Simulation summary

formula & functional & remark & result \\
\hline
*Ti(NH$_2$)Br$_2$ + *H → *Ti(NH$_2$)Br + *HBr on the mixed N/Ti-terminated TiN(100) surface & rev-vdW-DF2 & the saddle is only one stage's, and another may be higher; freeing the products takes more than this barrier; DFT didn't follow the whole path; a reactant or product has no intact minimum & Ti-Br distance in the transition state (breaking bond) 2.45 Å; Br-H distance in the transition state (forming bond) 1.79 Å; magnitude of the transition state's imaginary frequency (rigid slab) 271 cm-1; net Bader charge on the adsorbate in the transition state -0.29 e; zero-point correction to the forward barrier -0.07 eV \\
Al(C$_2$H$_5$)$_3$* + TiBr$_4$* -> Al(C$_2$H$_5$)$_3$Br* + TiBr$_3$* on Al-terminated Al$_3$Ti (110) & rev-vdW-DF2 & the program warned about an electronic state; the saddle is only one stage's, and another may be higher; DFT didn't follow the whole path; a reactant or product has no intact minimum & Ti-Br distance in the transition state (breaking bond) 3.30 Å; Al-Br distance in the transition state (forming bond) 2.76 Å; magnitude of the transition state's imaginary frequency (rigid slab) 33 cm-1; net Bader charge on the adsorbate in the transition state -1.76 e \\
surface reaction Al(C$_2$H$_5$)$_2$* + TiBr$_4$* → Al(C$_2$H$_5$)$_2$Br* + TiBr$_3$* on the Al-terminated γ-TiAl(110) surface & rev-vdW-DF2 & the program warned about an electronic state; a reactant or product has no intact minimum & Ti-Br distance in the transition state (breaking bond) 3.98 Å; Al-Br distance in the transition state (forming bond) 3.17 Å; magnitude of the transition state's imaginary frequency (rigid slab) 21 cm-1; net Bader charge on the adsorbate in the transition state -2.15 e \\